Calculated properties

ZnZrSe2S [P-3m1] was studied in r2SCAN, where its atomic volume equals 25 Å^3/atom. Within r2SCAN, triclinic Mg2VN3 [No. 2] is found to have a magnetic moment of 0.0 Bohr magnetons per atom. Within r2SCAN, trigonal CsHf12B16Bi7 [No. 156] is found to have a shear modulus of elasticity of 33 GPa and an elastic modulus of 82 GPa. Within r2SCAN, trigonal Tl2MoO6 [No. 150] is found to have a magnetic moment of 0.0 Bohr magnetons per atom. Within HSE06, monoclinic Ga3SnTe4 [No. 12] is found to have a calculated lowest direct bandgap of 1.02 eV. Within HSE06, as a correction to r²SCAN+rVV10, an orthorhombic CsCu2VS4(0 0 1) slab [No. 17] is found to have an E_vac − E_VBM (HSE06) of 3.11 eV and a hybrid-functional (HSE06) electron affinity at the most stable facet of 1.09 eV. Within r²SCAN, against HSE06's band edges, N on O's site in delafossite CuScO2 [R-3m] is found to have an acceptor ionization energy of 0.76 eV, a min(ET − EV, EC − ET) for the deepest defect level of 0.76 eV, an acceptor PL peak energy of 2.38 eV and a classical capture barrier of 3.06 eV. orthorhombic MgSn2O3 [No. 62] was studied in HSE06 with spin-orbit coupling, where its calculated band gap equals 1.6 eV. Ti3ZnC2O2 [P-3m1] was studied in r2SCAN, where its magnetic moment equals 0.0 Bohr magnetons per atom. Within r2SCAN, LiZr2N3 [Immm] is found to have an ε∞ (r2SCAN) of 8.91. Within r²SCANh, monoclinic La2IrTa3O12 [No. 4] is found to have an atomic volume of 13 Å^3/atom. Within r²SCAN+rVV10, a monoclinic CdZn7P16(0 1 0) slab [No. 7] is found to have an electron affinity χ from a semilocal functional of 3.18 eV and a semilocal IP of 4.66 eV. hexagonal Ba3SrGe2 [No. 189] was studied in r2SCAN, where its density equals 4.76 g/cm^3, its signed distance to the hull of all other phases (positive above) equals 37 meV atom⁻¹, its cohesive energy of the solid equals 3.23 eV atom⁻¹ and its N(EF) equals 0.02 per eV per atom. tetragonal Ba5Sr2O5(O2)2 [No. 139] was studied in r2SCAN, where its ΔEf equals -2.5 eV atom⁻¹. Within r2SCAN, a hexagonal Mo2Tc2C3(10-13) slab [No. 194] is found to have a surface energy γ of 3.3 J/m^2. tetragonal Ca3Ru4Si4 [No. 139] was studied in r2SCAN, where its shear modulus of elasticity equals 56 GPa and its elastic modulus equals 138 GPa. tetragonal Ce6Pd16Al7 [No. 107] was studied in r2SCAN, where its maximum atomic magnetic moment μ_max equals 0.88 μB, its spontaneous magnetization equals 0.07 T and its abs(P(EF)) equals 25 %. Ga2Te3 [Imm2] was studied in r2SCAN, where its atomic volume equals 32 Å^3/atom. Within r2SCAN, monoclinic TiSi2O6 [No. 9] is found to have a ΔEf of -3.1 eV atom⁻¹. Within r2SCAN, TiGa3 [Pm-3m] is found to have a bulk modulus K of 105 GPa. monoclinic Cs11La13N2S23 [No. 6] was studied in HSE06, where its calculated band gap equals 2.0 eV. Within r2SCAN, an orthorhombic Ba2Cu3Ag(1 1 2) slab [No. 44] is found to have a surface energy γ of 0.6 J/m^2. a hexagonal TiCd3(10-10) slab [No. 187] was studied in r²SCAN+rVV10, where its surface energy γ equals 1.0 J/m^2. Within r2SCAN, tetragonal Mg3Cu2 [No. 127] is found to have a density of 3.93 g/cm^3, a signed distance to the hull of all other phases (positive above) of 54 meV atom⁻¹, a cohesive energy of the solid of 2.63 eV atom⁻¹ and a N(EF) of 0.26 per eV per atom.